Computed values

- rhombohedral aluminum fluoride, in the GaF3 lattice: r²SCAN C33 178.3 GPa, C44 84.00 GPa, Poisson's ratio (Voigt–Reuss–Hill average) -0.146, longitudinal sound velocity vl (polycrystalline) 6.244 km/s, transverse elastic wave velocity in the polycrystal 4.688 km/s, Debye temperature derived from elastic moduli 663.5 K
- GaSc3As4 in No. 156, in the In3GaAs4 lattice: GGA-PBEsol C33 67.91 GPa, C44 7.26 GPa, Poisson's ratio (Voigt–Reuss–Hill average) 0.424, longitudinal sound velocity vl (polycrystalline) 4.178 km/s, transverse elastic wave velocity in the polycrystal 1.521 km/s, Debye temperature derived from elastic moduli 171.8 K
- tungsten ditelluride in No. 160: rVV10 C33 45.66 GPa, C44 14.37 GPa
- ordered Na0.5Li0.5TaO3 in No. 155: GGA-PBE C33 264.2 GPa, C44 80.33 GPa, hole effective mass mh* harmonically averaged over directions 2.323 m₀
- Al3Ti3C5 in No. 194: GGA-PBEsol C33 359.0 GPa, C44 173.1 GPa, Poisson's ratio (Voigt–Reuss–Hill average) 0.206, longitudinal sound velocity vl (polycrystalline) 10.12 km/s, transverse elastic wave velocity in the polycrystal 6.158 km/s, Debye temperature derived from elastic moduli 924.7 K
- GeSSe in P3m1: r2SCAN+rVV10 C33 31.49 GPa, C44 9.23 GPa, Poisson's ratio (Voigt–Reuss–Hill average) 0.261
- CrAgCs2Cl6 in No. 164: GGA-PBE C33 25.55 GPa, C44 1.45 GPa, largest single-site spin moment (m_max) 2.865 Bohr magnetons
- PbBrI in No. 156: DFT-LDA C33 24.94 GPa, C44 10.67 GPa
- Ca2AlTaO6 in P4/mmm: DFT-LDA C33 353.0 GPa, C44 83.62 GPa
- NiIrSi4 in No. 123: GGA-PBEsol C33 244.0 GPa, C44 74.73 GPa, Poisson's ratio (Voigt–Reuss–Hill average) 0.369, longitudinal sound velocity vl (polycrystalline) 5.937 km/s, transverse elastic wave velocity in the polycrystal 2.706 km/s, Debye temperature derived from elastic moduli 375.8 K
- ordered Mg0.25Cd0.75O in No. 156: GGA-PBE C33 144.5 GPa, C44 20.35 GPa
- ordered Cs0.5K0.5Cl in No. 166, at 2 gigapascals: GGA-PBEsol C33 33.71 GPa, C44 19.57 GPa, Poisson's ratio (Voigt–Reuss–Hill average) 0.340, longitudinal sound velocity vl (polycrystalline) 3.488 km/s, transverse elastic wave velocity in the polycrystal 1.718 km/s, Debye temperature derived from elastic moduli 180.4 K